crystal & symmetry & system & theory & result \\
\hline
MnIr3Al2 & P-3m1, trigonal & under an applied pressure of 20 GPa & PBEsol & lattice constant a 4.139 Å; lattice constant c 5.071 Å; density 15.13 g/cm³; mean distance to the nearest neighbour 2.526 Å; shortest distance from Mn to its first shell of neighbours 2.535 Å; longest distance from Mn to its first shell of neighbours 2.541 Å \\
Pd3Au2AgIn2 & R3m & - & r2SCAN & lattice constant a 4.583 Å; lattice constant c 22.53 Å; density 12.78 g/cm³; mean distance to the nearest neighbour 2.780 Å \\